Computed values

When interstitial O in amorphous InGaZnO4 of low density (5.24 g/cm³) (at a site where it rests at charge 0 as a peroxide ion, with O bonded to In at 2.15 Å, In at 2.43 Å, and O bonded to In at 2.15 Å, In at 2.23 Å, Fermi level at the conduction band minimum, against ½O2) is calculated with HSE06 (remark: a learned potential made the glass; not checked against measurements, and a related check on crystals missed; one site in one model; includes a lasting rearrangement of the glass), the formation energy (charge -2) is -1.37 eV.

We ran RPBE//rev-vdW-DF2 on CH2NH2/C54-TiSi2(111) (Si-terminated) (remark: the same calculation in rev-vdW-DF2 missed its lab check) and found that its formation energy (against CH4(g), NH3(g) and H2(g)) is 1.39 eV.